transition state in the aqueous cleavage of the Si-H bond of SiH(SiH3)2-H (a cluster model of silicon) by water, 2 further explicit waters, in pure water, direct path with no adduct; at this point: Si-O forms, Si-H breaks and 3 H transfers by ωB97M-V/SMD//B3LYP-D4 => Si-H Wiberg bond order (bond to the leaving group) 0.43, intrinsic atomic orbital charge on the central Si 0.58 e, intrinsic atomic orbital charge on the leaving H -0.31 e, Si-O Wiberg bond order (forming bond) 0.61
the intermediate in the aqueous oxidation of the Si-H bond of Si(SiH3)(PH2)(OH)-H (a cluster model of silicon with phosphorus) by peracetic acid, 3 further explicit waters, etchant at 1 mol/L, multistep oxidation; at this point: adduct by ωB97M-V/SMD//B3LYP-D4 => Si-H Wiberg bond order (bond to the leaving group) 0.84, intrinsic atomic orbital charge on the central Si 0.93 e, intrinsic atomic orbital charge on the leaving H -0.19 e
first transition state in the aqueous oxidation of the Si-H bond of Si(OH)-H on an edge of a ten-atom cage cut from silicon and capped with H, as on a (100) face (a cluster model of silicon) by H2O2, 3 further explicit waters, etchant at 1 mol/L, multistep oxidation; at this point: Si-O forms and H transfer by ωB97M-V/SMD//B3LYP-D4 => Si-H Wiberg bond order (bond to the leaving group) 0.79, intrinsic atomic orbital charge on the central Si 0.78 e, intrinsic atomic orbital charge on the leaving H -0.25 e, Si-O Wiberg bond order (forming bond) 0.33
first transition state in the aqueous oxidation of the Si-H bond of SiH-H on an edge of a ten-atom cage cut from silicon and capped with H, as on a (100) face (a cluster model of silicon) by peracetic acid, 3 further explicit waters, etchant at 1 mol/L, multistep oxidation; at this point: Si-O forms and 2 H transfers by ωB97M-V/SMD//B3LYP-D4 => Si-H Wiberg bond order (bond to the leaving group) 0.92, intrinsic atomic orbital charge on the central Si 0.46 e, intrinsic atomic orbital charge on the leaving H -0.15 e, Si-O Wiberg bond order (forming bond) 0.27
first intermediate in the aqueous cleavage of the Si-H bond of Si(GeH3)2(SiH3)-H (a cluster model of SiGe) by OH⁻, 3 further explicit waters, etchant at 1 mol/L, associative path; at this point: adduct by ωB97M-V/SMD//B3LYP-D4 => Si-H Wiberg bond order (bond to the leaving group) 0.91, intrinsic atomic orbital charge on the central Si 0.54 e, intrinsic atomic orbital charge on the leaving H -0.14 e, Si-O Wiberg bond order (new bond) 0.50
the first transition state in the aqueous cleavage of the Si-H bond of Si(SiH3)(PH2)(OH)-H (a cluster model of silicon with phosphorus) by HF, 3 further explicit waters, etchant at 1 mol/L, associative path; at this point: Si-F forms and 2 H transfers by ωB97M-V/SMD//B3LYP-D4 => Si-H Wiberg bond order (bond to the leaving group) 0.87, intrinsic atomic orbital charge on the central Si 0.98 e, intrinsic atomic orbital charge on the leaving H -0.19 e, Si-F Wiberg bond order (forming bond) 0.33
second transition state in the aqueous oxidation of the Si-H bond of Si(OSiH3)3-H (a cluster model of silicon's native oxide) by peracetic acid with HF, 3 further explicit waters, etchant at 1 mol/L, its parts already together, multistep oxidation; at this point: H-O forms, Si-H breaks, O-O breaks and 2 H transfers by ωB97M-V/SMD//B3LYP-D4 => Si-H Wiberg bond order (bond to the leaving group) 0.56, intrinsic atomic orbital charge on the central Si 1.68 e, intrinsic atomic orbital charge on the leaving H -0.18 e
first intermediate in the aqueous cleavage of the Si-H bond of Si(OSiH3)3-H (a cluster model of silicon's native oxide) by HF2⁻, 3 further explicit waters, etchant at 1 mol/L, associative path; at this point: adduct by ωB97M-V/SMD//B3LYP-D4 => Si-H Wiberg bond order (bond to the leaving group) 0.78, intrinsic atomic orbital charge on the central Si 1.60 e, intrinsic atomic orbital charge on the leaving H -0.28 e, Si-F Wiberg bond order (new bond) 0.49
first transition state in the aqueous oxidation of the Si-H bond of Si(GeH3)(SiH3)2-H (a cluster model of SiGe) by HO2⁻, 3 further explicit waters, etchant at 1 mol/L, multistep oxidation; at this point: Si-O forms by ωB97M-V/SMD//B3LYP-D4 => Si-H Wiberg bond order (bond to the leaving group) 0.93, intrinsic atomic orbital charge on the central Si 0.21 e, intrinsic atomic orbital charge on the leaving H -0.12 e, Si-O Wiberg bond order (forming bond) 0.16
first transition state in the aqueous cleavage of the Si-H bond of Si(GeH3)3-H (a cluster model of SiGe) by F⁻, 3 further explicit waters, etchant at 1 mol/L, associative path; at this point: Si-F forms by ωB97M-V/SMD//B3LYP-D4 => Si-H Wiberg bond order (bond to the leaving group) 0.94, intrinsic atomic orbital charge on the central Si 0.31 e, intrinsic atomic orbital charge on the leaving H -0.12 e, Si-F Wiberg bond order (forming bond) 0.14
second transition state in the aqueous oxidation of the Si-H bond of Si(OH)3-H by HO2⁻, 3 further explicit waters, etchant at 1 mol/L, multistep oxidation; at this point: H-O forms, Si-H breaks, O-O breaks and H transfer by ωB97M-V/SMD//B3LYP-D4 (remark: probably too high, as this functional overestimates saddles with a long O-O bond) => Si-H Wiberg bond order (bond to the leaving group) 0.50, intrinsic atomic orbital charge on the central Si 1.73 e, intrinsic atomic orbital charge on the leaving H -0.20 e
the second intermediate in the aqueous cleavage of the Si-H bond of Si(GeH3)F2-H (a cluster model of SiGe) by F⁻, 3 further explicit waters, etchant at 1 mol/L, associative path; at this point: adduct by ωB97M-V/SMD//B3LYP-D4 => Si-H Wiberg bond order (bond to the leaving group) 0.86, intrinsic atomic orbital charge on the central Si 1.35 e, intrinsic atomic orbital charge on the leaving H -0.22 e, Si-O Wiberg bond order (new bond) 0.43